free-standing (111) slab of polar orthorhombic (Pca21) Hf<sub>0.5</sub>Zr<sub>0.5</sub>O<sub>2</sub> with 5 cation layers, c as the polar axis, Hf layers alternating with Zr layers, each surface carrying 5 adsorbed H<sub>2</sub>O per 45 Å²
functional: one-shot HSE06 on r2SCAN+rVV10 orbitals and geometries
remark: not checked against measurements; some molecules are loosely bound and turn easily; sensitive to the arrangement of H; the k-mesh can miss a band edge
electron affinity from the bulk CBM at the positive polar surface: -0.43 eV
electron affinity from the bulk CBM at the negative polar surface: 2.18 eV

free-standing (110) slab of polar orthorhombic (Pca21) HfO<sub>2</sub> with 8 cation layers, polar axis along c, 3 HCl adsorbed on each surface per 36 Å² cell
functional: one-shot HSE06 on r2SCAN+rVV10 orbitals and geometries
remark: not checked against measurements; some molecules are loosely bound and turn easily; sensitive to the arrangement of H; the k-mesh can miss a band edge
electron affinity from the bulk band edge for the surface with the higher vacuum level: 3.18 eV
electron affinity E<sub>vac</sub> − E<sub>C</sub> (bulk E<sub>C</sub>, lower of the two faces' vacuum levels): 3.01 eV

free-standing (110) slab of polar orthorhombic (Pca21) ZrO<sub>2</sub> with 8 cation layers, polar axis along c, 1 H<sub>2</sub>O adsorbed on each surface per 37 Å² cell
functional: r2SCAN+rVV10
remark: not checked against measurements; sensitive to the arrangement of H; the k-mesh can miss a band edge
average bulk-based EA of the two surfaces: 1.99 eV

anatase TiO<sub>2</sub> (110) (bulk I41/amd, free-standing slab, 18 cation layers), adsorbate-free
functional: one-shot HSE06 on r2SCAN+rVV10 orbitals and geometries
remark: not checked against measurements; one-shot gaps come out too wide in this compound; the k-mesh can miss a band edge
electron affinity E<sub>vac</sub> − E<sub>C</sub> (avg. of both sides): 3.83 eV
calculated energy band gap (counting any surface states): 4.1 eV

isolated Al<sub>2</sub>O<sub>3</sub>(001) slab of 5 cation layers built from the θ phase (C2/m), indices defined for lattice constants 11.8, 2.9, 5.6 Å, nothing adsorbed
functional: HSE06 on r2SCAN+rVV10 geometries
remark: not checked against measurements; the k-mesh can miss a band edge
electron affinity from the bulk band edge for the surface with the higher vacuum level: 2.74 eV
electron affinity E<sub>vac</sub> − E<sub>C</sub> (bulk E<sub>C</sub>, lower of the two faces' vacuum levels): 2.39 eV

free-standing (11-20) film of 4 cation layers cut from hexagonal (P-3m1) La2O3, indices defined for lattice constants 3.9, 3.9, 6.1 Å, nothing adsorbed
functional: HSE06 on r2SCAN+rVV10 geometries
remark: not checked against measurements; the k-mesh can miss a band edge
average bulk-based EA of the two surfaces: -0.47 eV